First-principles data

## Ca-Y-Rh compound Ca2Y2Rh3 [No. 166]
r²SCAN results
K0: 62 GPa

## strontium magnesium ruthenium oxide Sr6MgRu2O12 [No. 12]
r²SCAN shifted to the HSE06 gap results
calculated onset–gap separation (E_onset − E_gap): 0.06 eV
direct optical absorption onset E_onset at 10 μm⁻¹: 2.72 eV
direct optical absorption coefficient α at λ = 589 nm: 0.00 per μm
ideal PCE at 0.5 μm absorber thickness (direct transitions only): 9.6 %